Calculated properties

Q: What does r²SCAN give for B on C's site next to interstitial C in 4H-SiC (P63mc) (in its lowest form at each charge) (remark: not checked against measurements)?
A: The relaxation volume (charge -1, Fermi level at the valence band top) is 15.5 Å³, the relaxation volume (charge -1, Fermi level at the conduction band bottom) is 15.1 Å³, the slope of the formation energy with tensile biaxial strain in the (001) plane (charge -1, Fermi level at the valence band top) is -393 meV/%, the slope of the formation energy with tensile strain under uniaxial stress along [100] (charge -1, Fermi level at the valence band top, minimum over orientations) is -193 meV/% and the slope of the formation energy with tensile strain under uniaxial stress along [100] (charge -1, Fermi level at the valence band top, maximum over orientations) is -85 meV/%.

Task: estimate the r²SCAN result for interstitial H next to interstitial O in diamond cubic Si (Fd-3m) (in its lowest form at each charge).
Answer: relaxation volume (charge +1, Fermi level at the valence band top) 17.0 Å³, relaxation volume (charge +1, Fermi level at the conduction band bottom) 14.2 Å³, slope of the formation energy with tensile biaxial strain in the (001) plane (charge +1, Fermi level at the valence band top, minimum over orientations) -133 meV/%, slope of the formation energy with tensile biaxial strain in the (001) plane (charge +1, Fermi level at the valence band top, maximum over orientations) -124 meV/%, slope of the formation energy with tensile strain under uniaxial stress along [110] (charge +1, Fermi level at the valence band top, minimum over orientations) -104 meV/% and slope of the formation energy with tensile strain under uniaxial stress along [110] (charge +1, Fermi level at the valence band top, maximum over orientations) -12 meV/%

Task: estimate the RPBE result for an aluminum-vacancy complex (AlRu–VRu) in Ru (at the global minimum of its migration energy profile) (remark: a rival form or path lies close; the same calculation in PBEsol missed its lab check).
Answer: relaxation volume -3.1 Å³

Q: What does GGA-PBEsol give for gold in an interstitial position (Au_i) in alpha-quartz SiO2 (at the global minimum of its migration energy profile) (remark: a rival form or path lies close; not checked against measurements)?
A: The relaxation volume (charge +1, Fermi level at the valence band top) is 17.9 Å³ and the relaxation volume (charge +1, Fermi level at the conduction band bottom) is 30.4 Å³.

Q: What does DD-r2SCAN give for manganese on the hafnium site (MnHf) in zircon-type HfSiO4 (most stable configuration of each charge state) (remark: not checked against measurements)?
A: The relaxation volume (charge -1, Fermi level at the valence band top) is -3.7 Å³ and the relaxation volume (charge -1, Fermi level at the conduction band bottom) is -7.6 Å³.

Task: estimate the r²SCAN result for substitutional boron paired with substitutional boron (BC–BC) in C (Fd-3m, #227) (most stable configuration of each charge state).
Answer: relaxation volume (charge -1, Fermi level at the valence band top) 3.8 Å³, relaxation volume (charge -1, Fermi level at the conduction band bottom) 3.0 Å³, slope of the formation energy with tensile biaxial strain in the (001) plane (charge -1, Fermi level at the valence band top) -193 meV/%, slope of the formation energy with tensile strain under uniaxial stress along [110] (charge -1, Fermi level at the valence band top, minimum over orientations) -116 meV/% and slope of the formation energy with tensile strain under uniaxial stress along [110] (charge -1, Fermi level at the valence band top, maximum over orientations) -75 meV/%

Q: What does GGA-PBEsol give for arsenic on the silicon site (AsSi) in B31 NiSi (remark: not checked against measurements)?
A: The relaxation volume is 3.4 Å³, the slope of the formation energy with tensile biaxial strain in the (001) plane is -53 meV/% and the slope of the formation energy with tensile strain under uniaxial stress along [100] is -11 meV/%.

Task: estimate the r²SCAN result for aluminum on the zirconium site paired with carbon on the oxygen site (AlZr–CO) in ordered Hf0.5Zr0.5O2 (Pc, #7) (atomically ordered alloy, global-minimum geometry for each charge state q) (remark: the pair may not be bound; not checked against measurements).
Answer: relaxation volume (charge -3, Fermi level at the valence band top) 7.3 Å³, relaxation volume (charge -3, Fermi level at the conduction band bottom) 1.1 Å³, slope of the formation energy with tensile biaxial strain in the (001) plane (charge -3, Fermi level at the valence band top) -57 meV/% and slope of the formation energy with tensile strain under uniaxial stress along [100] (charge -3, Fermi level at the valence band top) 48 meV/%

Q: What does GGA-PBEsol give for interstitial Ge in wurtzite AlN (P63mc) (in the lowest form on its migration path) (remark: a rival form or path lies close; not checked against measurements)?
A: The relaxation volume (charge 0) is 22.9 Å³.

Q: What does r²SCAN give for interstitial Cl in Al2Sc (Fd-3m)?
A: The relaxation volume (192-site supercell) is 24.9 Å³ and the distance from the defect atom to the nearest Al atom is 2.26 Å.

Q: What does r²SCAN give for Ge on Ni's site in B2 NiAl (Pm-3m) (remark: not checked against measurements)?
A: The relaxation volume is 7.5 Å³, the slope of the formation energy with tensile biaxial strain in the (001) plane is -60 meV/% and the slope of the formation energy with tensile strain under uniaxial stress along [100] is -18 meV/%.

Q: What does HSE give for aluminum on the zirconium site paired with fluorine on the oxygen site (AlZr–FO) in monoclinic ZrO2 (P2_1/c, #14) (most stable configuration of each charge state) (remark: not checked against measurements)?
A: The relaxation volume (charge 0) is -3.1 Å³, the slope of the formation energy with tensile biaxial strain in the (001) plane (charge 0) is 135 meV/% and the slope of the formation energy with tensile strain under uniaxial stress along [100] (charge 0) is 20 meV/%.